Pm2P3N7 (space group C2/c) by r2SCAN meta-GGA -> electron density of states mass 1.2 m_e, effective density of conduction states at 300 K 3.5e+19 per cm³, distance to the next conduction band 0.03 eV, hole mass 1.9 m_e, hole density of states mass 2.0 m_e, effective density of valence states at 300 K 6.9e+19 per cm³
Ca3LaP3 (space group P2_13, No. 198) by r2SCAN meta-GGA -> electron density of states mass 4.7 m_e, effective density of conduction states at 300 K 2.6e+20 per cm³, distance to the next conduction band 0.00 eV, hole mass 0.51 m_e, hole density of states mass 0.99 m_e, effective density of valence states at 300 K 2.5e+19 per cm³
Ag3NbS4 (space group Pmn2_1, No. 31) by r2SCAN meta-GGA -> electron density of states mass 4.4 m_e, effective density of conduction states at 300 K 2.3e+20 per cm³, distance to the next conduction band 0.00 eV, hole mass 0.97 m_e, hole density of states mass 0.95 m_e, effective density of valence states at 300 K 2.3e+19 per cm³
CsMgCl3·6H2O (space group C2/c, No. 15) by r2SCAN meta-GGA -> electron density of states mass 0.48 m_e, effective density of conduction states at 300 K 8.3e+18 per cm³, distance to the next conduction band 0.79 eV, hole mass 2.6 m_e, hole density of states mass 10 m_e, effective density of valence states at 300 K 8.3e+20 per cm³
BS3Sm (space group Pna2_1, No. 33) by r2SCAN meta-GGA -> electron density of states mass 7.2 m_e, effective density of conduction states at 300 K 4.8e+20 per cm³, distance to the next conduction band 0.00 eV, hole mass 2.3 m_e, hole density of states mass 5.1 m_e, effective density of valence states at 300 K 2.9e+20 per cm³
Mn7O20Sr7 (space group P2/m, No. 10) by r2SCAN+U -> electron density of states mass 1.4 m_e, effective density of conduction states at 300 K 4.2e+19 per cm³, distance to the next conduction band of its spin 0.15 eV, hole mass 1.7 m_e, hole density of states mass 2.4 m_e, effective density of valence states at 300 K 9.6e+19 per cm³
F8HgPb2Sr (space group Pmmm, No. 47) by r2SCAN meta-GGA -> electron density of states mass 0.91 m_e, effective density of conduction states at 300 K 2.2e+19 per cm³, distance to the next conduction band 2.46 eV, hole mass 3.6 m_e, hole density of states mass 6.2 m_e, effective density of valence states at 300 K 3.9e+20 per cm³
AgScSnTe3 (space group Cmcm, No. 63) by r2SCAN+rVV10 -> electron density of states mass 0.78 m_e, effective density of conduction states at 300 K 1.7e+19 per cm³, distance to the next conduction band 0.50 eV, hole mass 0.41 m_e, hole density of states mass 0.89 m_e, effective density of valence states at 300 K 2.1e+19 per cm³